According to rev-vdW-DF2//r2SCAN+rVV10, the reaction BuSH → SBu* + H* (by S-H scission, opening one of the surface's Si-Si bonds; BuSH = butanethiol) on H/Si(110) (1 H on each first-layer Si) (lateral cell area: 1.25 nm²) (remark: r2SCAN+rVV10 missed its lab check on barriers) has an activation energy from the adsorbed state of 1.57 eV and a ΔE‡ relative to the separated reactants of 1.18 eV.